{"formula": "amorphous InGaZnO4 of low density (5.24 g/cm³)", "case": "In atom (with a share of the trapped electrons; neighbours O at 2.13, 2.14 and 2.29 Å; nearest metal In at 2.92 Å; 2.65 Å from the defect) at interstitial H (charge -1; as a hydroxyl; nearest metals Zn at 2.4 Å, Ga at 2.6 Å, In at 2.6 Å, In at 2.7 Å and Ga at 2.9 Å)", "xc": "LAK ΔSCF on r²SCAN geometries", "remark": "not checked against measurements; a learned potential made the glass; metals trap two of the electrons, and in HSE06 such forms are almost never as stable as charge +1; without the cell's charged background, about 0.2 eV higher per unit of positive charge", "indium 3d core-level binding energy minus its mean value in the film without defects [eV]": -0.16}
{"formula": "bixbyite In2O3", "sg": "Ia-3, cubic", "case": "scandium substituting for indium, charge 0, on the In site with 6 O at 2.13 to 2.23 Å, atom: In with 6 O at 2.13 to 2.24 Å, 3.4 Å from the defect", "xc": "r²SCAN ΔSCF", "remark": "such values missed their lab check, which had only other elements", "ΔEB(In 3d) relative to the same site in the perfect lattice [eV]": -0.02, "ΔEB(In 3d) relative to the perfect-crystal In site average [eV]": -0.01, "initial-state In 3d binding-energy shift with respect to the corresponding site in the pristine crystal [eV]": -0.02, "final-state relaxation contribution to the In 3d BE shift from the perfect-lattice value at the same site [eV]": 0.00}